DFT results

We ran PET-MAD (a learned potential) on P hopping along Si²⁺-S(for O)-Si⁴⁺ at a Si(001)/SiO2 interface, model B (across 29: Si-O-Si 160°) with charge +1 and found that its ΔE of the hop is -0.608 eV and its activation barrier E_a for the diffusion jump is 0.195 eV.
When S migration along Si²⁺-O-Si⁴⁺ at the Si(001)/SiO2 interface (model A, across site 6, Si-O-Si angle 136°) is calculated with PET-MAD (a learned potential), the ΔE of the hop is 0.272 eV and the activation barrier E_a for the diffusion jump is 1.98 eV.
We ran PET-MAD (a learned potential) on Be migration in the +1 charge state along the Si⁰–Si²⁺–O path at the Si(001)/SiO2 interface under +8.0% strain (model A, entry 20, Si–Si distance 2.36 Å, Si–O–Si angle 139°) and found that its ΔE of the hop is -1.28 eV and its activation barrier E_a for the diffusion jump is 1.51 eV.
When P hopping along Si⁰-Si³⁺-NH(for O) at a Si(110)/SiO2 interface, model A (entry 43: Si-Si 2.37 Å, Si-O-Si 145°) at +1.5% strain with charge +1 is calculated with r2SCAN (CP2K, relaxed, test path: True), the ΔE of the hop is 1.54 eV and the activation barrier E_a for the diffusion jump is 1.66 eV.
When K migration along the Si⁰–Si²⁺–O path at the Si(001)/SiO2 interface (model A, entry 12, Si–Si distance 2.33 Å, Si–O–Si angle 138°) is calculated with PET-MAD (a learned potential), the ΔE of the hop is -2.42 eV and the activation barrier E_a for the diffusion jump is 0.0433 eV.
We ran HSE on sulfur diffusing across Si³⁺–O–Pt bridge 12 (Pt on a Si⁴⁺ site, ∠Si–O–Si = 136°) in model C of the Si(110)/SiO2 interface strained by -0.1% and found that its ΔE of the hop is -2.77 eV and its activation barrier E_a for the diffusion jump is 0.558 eV.
We ran HSE06 (CP2K, on a learned potential's structure) on O hopping along Si⁰-Si²⁺-O at a Si(001)/SiO2 interface, model A (entry 12: Si-Si 2.33 Å, Si-O-Si 138°) and found that its ΔE of the hop is 4.81 eV and its activation barrier E_a for the diffusion jump is 5.11 eV.
We ran PET-MAD (a learned potential) on Si migration along the Si⁰-Si²⁺-O path at the Si(110)/SiO2 interface under +3.0% strain (model D, entry 25, Si-Si bond length 2.35 Å, Si-O-Si bond angle 134°) and found that its ΔE of the hop is -0.581 eV and its activation barrier E_a for the diffusion jump is 0.317 eV.
When O hopping along Si⁰-Si³⁺-BH(for O) at a Si(111)/SiO2 interface, model E (entry 50: Si-Si 2.34 Å, Si-O-Si 136°) at -1.5% strain with charge +1 is calculated with r2SCAN (VASP, relaxed, test path: True), the ΔE of the hop is -0.808 eV and the activation barrier E_a for the diffusion jump is 1.95 eV.
When selenium diffusion via the Si⁰–Si²⁺–O pathway at the -1.5% strained SiO2/Si(001) interface (model B, entry 21, d(Si–Si) = 2.35 Å, ∠Si–O–Si = 142°) is calculated with HSE06 (VASP, on a learned potential's structure), the ΔE of the hop is 2.69 eV and the activation barrier E_a for the diffusion jump is 3.59 eV.
When B hop along O-Si(IV)-O (thick rough SiO2/Si(001) interface, model C, around site 34, θ(Si-O-Si) = 150° and 149°, strain ε = -5.0%, charge q = +1) is calculated with PET-MAD (a learned potential), the ΔE of the hop is -1.13 eV and the activation barrier E_a for the diffusion jump is 1.21 eV.
We ran HSE on B migration along Si²⁺-N-Ge (N substituting for O and Ge for Si⁴⁺) at the Si(001)/SiO2 interface under +7.5% strain (model B, across site 26, Si-O-Si angle 153°) and found that its ΔE of the hop is -0.311 eV and its activation barrier E_a for the diffusion jump is 2.21 eV.
We ran PET-MAD (a learned potential) on the Si(0)-Si(+3)-O diffusion step of Ge at the (111)-oriented Si/SiO2 interface (structural model A, entry no. 1, 2.34 Å Si-Si bond, 117° Si-O-Si angle) and found that its ΔE of the hop is 1.96 eV and its activation barrier E_a for the diffusion jump is 1.98 eV.
When Ca diffusing along the O-Si(IV)-O linkage in vitreous SiO2 (model A, around site 1, Si-O-Si bridging angles 119° and 138°) is calculated with HSE, the ΔE of the hop is 0.0994 eV and the activation barrier E_a for the diffusion jump is 0.0994 eV.
We ran r2SCAN (CP2K, on a learned potential's structure) on P hopping along Si⁴⁺-O-Si⁴⁺ in amorphous SiO2, model A (across 5: Si-O-Si 125°) with charge +1 and found that its ΔE of the hop is 0.0769 eV and its activation barrier E_a for the diffusion jump is 2.14 eV.
We ran PET-MAD (a learned potential) on the Si³⁺–Si³⁺–O jump of Pd (entry 1, 2.26 Å Si–Si bond, 123° Si–O–Si angle) at the +0.8%-strained SiO2/Si(001) interface (model B) and found that its ΔE of the hop is 1.85 eV and its activation barrier E_a for the diffusion jump is 2.27 eV.
We ran HSE06 (CP2K, on a learned potential's structure) on C hopping along O-Si⁴⁺-O at a Si(001)/SiO2 interface, model A (around 30: Si-O-Si 161° and 154°) and found that its ΔE of the hop is -0.584 eV and its activation barrier E_a for the diffusion jump is 1.08 eV.
We ran r2SCAN (CP2K, on a learned potential's structure) on the lithium jump along O–Si(IV)–N, with nitrogen replacing oxygen, in model E of the amorphous SiO2 network (site 20, Si–O–Si angles of 120° and 127°) and found that its ΔE of the hop is -0.582 eV and its activation barrier E_a for the diffusion jump is 0.29 eV.
When Ga hop along O–Y–O (Y for Si⁴⁺, Si(110)/SiO2 interface, model C, ε = +5.0%, around site 2, θ(Si–O–Si) = 123°, 140°) is calculated with PET-MAD (a learned potential), the ΔE of the hop is 0.098 eV and the activation barrier E_a for the diffusion jump is 0.146 eV.
When P migration along O-Si⁴⁺-CH2 (CH2 substituting for O) at the Si(111)/SiO2 interface (model A, site 36, Si-O-Si angles 159° and 132°) is calculated with r2SCAN (VASP, on a learned potential's structure), the ΔE of the hop is -0.0835 eV and the activation barrier E_a for the diffusion jump is 3.10 eV.
When N migration along Si²⁺-B-P (B substituting for O and P for Si⁴⁺) at the Si(001)/SiO2 interface under +5.0% strain (model B, across site 32, Si-O-Si angle 168°) is calculated with PET-MAD (a learned potential), the ΔE of the hop is -0.205 eV and the activation barrier E_a for the diffusion jump is 2.38 eV.
We ran HSE on the O jump along Si(0)–Si(II)–SiH2 (one O replaced by SiH2) in model F of a thick interface between Si(001) and SiO2 (case 52, Si–Si distance 2.33 Å, Si–O–Si angle 155°) strained by +1.3% and found that its ΔE of the hop is -0.383 eV and its activation barrier E_a for the diffusion jump is 1.55 eV.
We ran HSE06 (VASP, on relaxed structures) on O hopping along Ge(for Si⁴⁺)-CH2(for O)-Si⁴⁺ in amorphous SiO2, model G (across 21: Si-O-Si 130°) and found that its ΔE of the hop is -0.991 eV and its activation barrier E_a for the diffusion jump is 2.50 eV.
When sodium moving across linkage 15 (Si²⁺-O-Si⁴⁺, bond angle of 142 degrees) at the interface between Si(001) and SiO2 (model A, system charge +1) is calculated with PET-MAD (a learned potential), the ΔE of the hop is 0.896 eV and the activation barrier E_a for the diffusion jump is 1.22 eV.
We ran PET-MAD (a learned potential) on Sb hopping along Si³⁺-O-Si⁴⁺ at a thick Si(001)/SiO2 interface, model C (across 30: Si-O-Si 167°) and found that its ΔE of the hop is -0.943 eV and its activation barrier E_a for the diffusion jump is 0.528 eV.
When the Li jump (charge state +1) along the O-Si⁴⁺-O unit at site 30, with Si-O-Si bond angles of 153° and 157°, in model B of the SiO2/Si(001) interface is calculated with r2SCAN (CP2K, on a learned potential's structure), the ΔE of the hop is -0.142 eV and the activation barrier E_a for the diffusion jump is 0.268 eV.
We ran PET-MAD (a learned potential) on O hopping along Si⁰-Sn(for Si²⁺)-CH2(for O) at a Si(001)/SiO2 interface, model A (entry 10: Si-Si 2.37 Å, Si-O-Si 138°) and found that its ΔE of the hop is 1.11 eV and its activation barrier E_a for the diffusion jump is 2.84 eV.
We ran PET-MAD (a learned potential) on O hopping along NH(for O)-Si⁴⁺-CH2(for O) at a thick Si(001)/SiO2 interface, model D (around 16: Si-O-Si 131° and 139°) and found that its ΔE of the hop is -2.39 eV and its activation barrier E_a for the diffusion jump is 1.51 eV.
When the N atom migrating along the Si⁰–Si³⁺–CH2 linkage (CH2-for-O substitution) at the interface between (110)-oriented silicon and SiO2 (entry 19 of model A, Si–Si distance 2.37 Å, Si–O–Si angle 139°) is calculated with HSE06 (VASP, on a learned potential's structure), the ΔE of the hop is 2.20 eV and the activation barrier E_a for the diffusion jump is 3.80 eV.
We ran PET-MAD (a learned potential) on a rough Si(001)/SiO2 interface at a strain of +0.4% with one B atom hopping along Si(3+)-O-Ga (substitutional Ga at the Si(4+) position, across #28, 163° Si-O-Si angle) and found that its ΔE of the hop is 0.0961 eV and its activation barrier E_a for the diffusion jump is 1.27 eV.
When O hopping along Pb(for Si⁰)-Si²⁺-CH2(for O) at a Si(001)/SiO2 interface, model A (entry 45: Si-Si 2.34 Å, Si-O-Si 144°) is calculated with PET-MAD (a learned potential), the ΔE of the hop is 0.494 eV and the activation barrier E_a for the diffusion jump is 2.42 eV.
When Al hopping along Si⁰-Si²⁺-O at a rough Si(001)/SiO2 interface (entry 8: Si-Si 2.30 Å, Si-O-Si 132°) with charge +2 is calculated with r2SCAN (CP2K, on a learned potential's structure), the ΔE of the hop is -0.420 eV and the activation barrier E_a for the diffusion jump is 1.16 eV.